* CdSnAsP(102) surface (I2$_1$2$_1$2$_1$): r²SCAN+rVV10 surface energy 0.76 J/m²
* CaNiCo2O6 (R-3), (0001) surface, no spin: r²SCAN+rVV10 surface energy 1.42 J/m²
* vaterite calcium carbonate (Cc model), (30-1) surface plane: r2SCAN surface energy 0.76 J/m² [measured: CaCO3 (R-3c): surface energy 0.23 J/m² (experimental)]
* NiPtAl$_2$Si$_2$(001) surface (P-4m2), treated as non-magnetic: r2SCAN surface energy 1.81 J/m²
* Mg$_2$HfIr$_2$Au(103) surface (P4/mmm): PBEsol surface energy 1.58 J/m²
* Rh$_3$SbS$_6$(10-17) surface (R3): r2SCAN surface energy 0.60 J/m²
* MoTc$_2$Si(001) surface (P4$_2$/mmc): r2SCAN surface energy 2.11 J/m²
* Sr$_3$YO$_4$(105) surface (I4/mmm): r2SCAN surface energy 0.56 J/m²